According to PBEsol, CMgZn (space group P4$_{2}$22) has an orientationally averaged effective hole mass (harmonic average) of 0.174 m_0, a median ħω of optical transitions of 3.992 eV and a relative energy vs. F$\bar{4}$3m ordering of 84.03 meV/atom.
At the mTASK level, Lu$_{2}$MoO$_{6}$ (space group I$\bar{4}$2m) (remark: doubtful) shows an orientationally averaged effective hole mass (harmonic average) of 1.940 m_0.
At the r2SCAN level, Cd3Zn5S6Se2 (space group P3m1) shows an orientationally averaged effective hole mass (harmonic average) of 0.463 m_0.
According to r2SCAN+D3(BJ)-ATM, C$_{5}$H$_{4}$Cl$_{2}$OS$_{2}$ (space group C2/c) has an orientationally averaged effective hole mass (harmonic average) of 1.560 m_0.
At the r2SCAN-L level, Cr$_{2}$SSe$_{2}$ (space group R$\bar{3}$m) shows an orientationally averaged effective hole mass (harmonic average) of 0.531 m_0 and a largest local magnetic moment (spin contribution) of 3.026 μ_B.
According to LDA, Li3N (space group P6/mmm) (+2.4% biaxial strain in the (0001) plane) has an orientationally averaged effective hole mass (harmonic average) of 1.331 m_0.
According to r2SCAN, HgS$_{2}$TeZn$_{2}$ (space group I$\bar{4}$m2) (under an applied pressure of 3 GPa) has an orientationally averaged effective hole mass (harmonic average) of 0.227 m_0.
According to rVV10, C$_{2}$H$_{3}$P (space group Cmc2$_{1}$) has an orientationally averaged effective hole mass (harmonic average) of 2.227 m_0.
According to r2SCAN, C$_{4}$H$_{7}$BrINS$_{2}$ (space group Cc) (remark: doubtful) has an orientationally averaged effective hole mass (harmonic average) of 2.740 m_0.
According to r2SCAN, Ca$_{4}$SeSr$_{2}$Te$_{5}$ (space group C2/m) (uniaxially strained by -2% along [010]) has an orientationally averaged effective hole mass (harmonic average) of 0.389 m_0, a strain energy E$_{s}$ of 2.533 meV/atom and a tension-positive uniaxial stress of -1.184 GPa.
According to BEEF-vdW, LiCoC4O4 (space group I-4m2) has an orientationally averaged effective hole mass (harmonic average) of 2.749 m_0.
At the r2SCAN+D3(BJ) level, HfSe$_{4}$Te (space group C2/m) shows an orientationally averaged effective hole mass (harmonic average) of 0.184 m_0, a Voigt–Reuss–Hill shear modulus of 21.65 GPa, an E$_{VRH}$ of 52.97 GPa and a polycrystalline Poisson's ratio ν (Hill average) of 0.223.
According to PBEsol, C$_{13}$H$_{11}$Br$_{2}$N$_{2}$Sb (space group Cm) (+1.6% biaxial strain parallel to (001)) (remark: doubtful) has an orientationally averaged effective hole mass (harmonic average) of 8.761 m_0.
At the HLE16 level, NiAs-type BaO (-3% biaxial strain parallel to (10$\bar{1}$0)) shows an orientationally averaged effective hole mass (harmonic average) of 1.157 m_0.
At the r2SCAN+D3(BJ) level, As2SSe2 (space group C2/m) shows an orientationally averaged effective hole mass (harmonic average) of 0.443 m_0 and a median ħω of optical transitions of 3.119 eV.
According to SCAN, O$_{4}$SnTi (space group Cc) (remark: doubtful) has an orientationally averaged effective hole mass (harmonic average) of 4.404 m_0.
At the PBEsol level, N$_{2}$OZr$_{2}$ (space group I4/mmm) (remark: doubtful) shows an orientationally averaged effective hole mass (harmonic average) of 0.743 m_0.
At the GLLB-SC level, CaK$_{2}$Se$_{2}$ (space group P$\bar{3}$m1) ((10$\bar{1}$0) in-plane biaxial strain of +1.6%, no out-of-plane cell relaxation) (remark: doubtful) shows an orientationally averaged effective hole mass (harmonic average) of 3.179 m_0.
According to r2SCAN+D3(BJ)-ATM, C$_{20}$Cl$_{14}$N$_{4}$ (space group P$\bar{1}$) (under an applied pressure of 3 GPa) has an orientationally averaged effective hole mass (harmonic average) of 3.403 m_0.
According to PBEsol, As$_{2}$Ba$_{3}$S$_{8}$ (space group P$\bar{3}$m1) (remark: doubtful) has an orientationally averaged effective hole mass (harmonic average) of 0.651 m_0.
According to r2SCAN+D3(BJ), C$_{4}$H$_{6}$O$_{2}$Te$_{2}$ (space group P$\bar{1}$) has an orientationally averaged effective hole mass (harmonic average) of 1.445 m_0.
At the HSE06 level, RbSeO2F (space group P21/m) (+0.8% biaxial strain in the (001) plane) (remark: doubtful) shows an orientationally averaged effective hole mass (harmonic average) of 3.703 m_0.
At the r2SCAN level, Ag$_{3}$As$_{2}$Rb$_{3}$ (space group R$\bar{3}$m) (remark: doubtful) shows an orientationally averaged effective hole mass (harmonic average) of 0.892 m_0.
At the LDA level, TaVO5 (space group Pmc21) (+4.5% biaxial strain in the (001) plane) (remark: doubtful) shows an orientationally averaged effective hole mass (harmonic average) of 5.148 m_0.